First-principles data

According to r²SCAN+rVV10, YBi3O4Cl4 [Pmm2] has a V/N of 18.3 Å³ per atom.